Calculated properties

We ran DD-RSH-CAM on H_i in monoclinic SrTeSe2 in Pm and found that its transition level ε(0/+) measured from the VBM is 0.97 eV and its donor ionization energy (0/+) is 0.00 eV.
We ran r²SCAN on the In_Hf–C_O center in monoclinic HfO2 in P21/c (remark: the host may rearrange around C_O–In_Hf(+5)) and found that its transition level ε(3+/5+) measured from the VBM is 1.58 eV.
We ran r2SCAN with HSE06 band edges on Sr on Ag's site in AgIn5S8 in F-43m and found that its transition level ε(0/+) measured from the VBM is 0.94 eV and its donor ionization energy (0/+) is 0.01 eV.
When the O_S–Cl_S center in 2H-MoS2 in P63/mmc is calculated with HSE06, the transition level ε(0/+) measured from the VBM is 0.81 eV and the donor ionization energy (0/+) is 0.63 eV.
We ran HSE06 on In vacancy in CdIn4P4Se in R3m (site 3a at 0 0 0.59) (remark: further charges may be stable) and found that its transition level ε(2−/+) measured from the VBM is 0.71 eV, its transition level ε(2−/+) measured down from the CBM is 0.54 eV, its transition level ε(3−/2−) measured from the VBM is 0.88 eV and its transition level ε(3−/2−) measured down from the CBM is 0.37 eV.
When V_Ba in orthorhombic BaNb2O6 in Pbam is calculated with HSE06, the transition level ε(+/2+) measured from the VBM is 0.68 eV and the transition level ε(+/2+) measured down from the CBM is 3.40 eV.
When Li_i in ferroelectric orthorhombic ZrO2 is calculated with r2SCAN with HSE06 band edges (remark: further charges may be stable), the transition level ε(0/+) measured from the VBM is 4.79 eV and the donor ionization energy (0/+) is 0.71 eV.
When V_Cu in tetragonal CuInGeSe4 in I-4 is calculated with r2SCAN+rVV10 with HSE06 band edges, the acceptor ionization energy (−/0) is 0.07 eV and the transition level ε(−/0) measured down from the CBM is 1.67 eV.
When Si vacancy in Si2N2O in Cmc21 is calculated with r²SCAN (remark: v_Si(-3) may not be converged; v_Si(-4) may not be converged; v_Si can rearrange into a lower defect), the transition level ε(4−/3−) measured from the VBM is 3.93 eV.
When Er_Cd in cubic ordered Cd0.25Zn0.75Se in P-43m is calculated with r2SCAN with HSE06 band edges (remark: 4f levels left out), the transition level ε(0/+) measured from the VBM is 2.08 eV and the donor ionization energy (0/+) is 0.02 eV.
When Li on Hg's site in HgGa4P4Se in R3m is calculated with DD-RSH-CAM, the acceptor ionization energy (−/0) is 0.05 eV and the transition level ε(−/0) measured down from the CBM is 1.70 eV.
We ran HSE06 on V_Ga in orthorhombic perovskite LaGaO3 (remark: further charges may be stable) and found that its transition level ε(2+/3+) measured from the VBM is 0.46 eV, its transition level ε(2+/3+) measured down from the CBM is 4.96 eV, its transition level ε(+/2+) measured from the VBM is 0.63 eV, its transition level ε(+/2+) measured down from the CBM is 4.79 eV, its transition level ε(3−/+) measured from the VBM is 1.30 eV and its transition level ε(3−/+) measured down from the CBM is 4.11 eV.
When V_Br in monoclinic Rb3Sb2Br9 in P21/c (site multiplicity 4, Wyckoff letter e, coordinates 0.18 0.7 0.61) is calculated with HSE06, the transition level ε(0/+) measured from the VBM is 1.52 eV, the donor ionization energy (0/+) is 1.23 eV, the acceptor ionization energy (−/0) is 2.09 eV and the transition level ε(−/0) measured down from the CBM is 0.67 eV.
We ran r2SCAN with HSE06 band edges on P_Zn in chalcopyrite-type ZnGeP2 and found that its transition level ε(2+/3+) measured from the VBM is 0.11 eV, its transition level ε(2+/3+) measured down from the CBM is 1.77 eV, its transition level ε(+/2+) measured from the VBM is 0.49 eV, its transition level ε(+/2+) measured down from the CBM is 1.40 eV, its transition level ε(0/+) measured from the VBM is 1.11 eV and its donor ionization energy (0/+) is 0.78 eV.
When Bi_Zn in triclinic BiZn2VO6 in P-1 (lattice site 2i, frac. coords [0.28, 0.91, 0.59]) is calculated with HSE06 (remark: further charges may be stable), the transition level ε(+/3+) measured from the VBM is 0.93 eV and the transition level ε(+/3+) measured down from the CBM is 3.11 eV.
We ran r2SCAN with HSE06 band edges on Pt_La in tetragonal BaLa2PtO5 in P4/mbm and found that its acceptor ionization energy (−/0) is 0.98 eV, its transition level ε(−/0) measured down from the CBM is 2.69 eV, its transition level ε(2−/−) measured from the VBM is 1.78 eV, its transition level ε(2−/−) measured down from the CBM is 1.89 eV, its transition level ε(3−/2−) measured from the VBM is 2.07 eV and its transition level ε(3−/2−) measured down from the CBM is 1.60 eV.